## gas-phase reaction Rh(hfac)(chd) → Rh(hfac) + chd, chd: 1,3-cyclohexadiene, hfac: hexafluoroacetylacetonato
a collision-limit estimate on CCSD(T)//PBE0-D3(BJ) results
remark: not checked against measurements; a ground state's spin is unsure
upper bound on log10(k∞/s⁻¹) at 200 °C: -17.6
upper bound on log10(k∞/s⁻¹) at 300 °C: -10.9
upper bound on log10(k∞/s⁻¹) at 400 °C: -6.1

## the gas-phase reaction Sn(nBu)Cl3 → SnCl3 + nBu
a collision-limit estimate on ωB97M(2)//PBE0-D3(BJ) results
remark: not checked against measurements
upper bound on log10(k∞/s⁻¹) at 200 °C: -11.7
upper bound on log10(k∞/s⁻¹) at 300 °C: -6.2
upper bound on log10(k∞/s⁻¹) at 400 °C: -2.2

## gas-phase reaction ZrCl3Br → ZrCl2Br + Cl
a collision-limit estimate on ωB97M(2)//PBE0-D3(BJ) results
remark: not checked against measurements
upper bound on log10(k∞/s⁻¹) at 200 °C: -34.9
upper bound on log10(k∞/s⁻¹) at 300 °C: -25.8
upper bound on log10(k∞/s⁻¹) at 400 °C: -19.4

## gas-phase reaction SiHMe(OEt)2 → SiHMe(OEt) + OEt
a collision-limit estimate on ωB97M-V//PBE0-D3(BJ) results
remark: not checked against measurements
upper bound on log10(k∞/s⁻¹) at 200 °C: -34.6
upper bound on log10(k∞/s⁻¹) at 300 °C: -24.9
upper bound on log10(k∞/s⁻¹) at 400 °C: -18.2